Simulation summary

Formula & Method & Energy at the step's foot relative to the terrace [eV] \\
\hline
Sn/Au(100), single adatom at a close-packed step & RPBE & 0.038 \\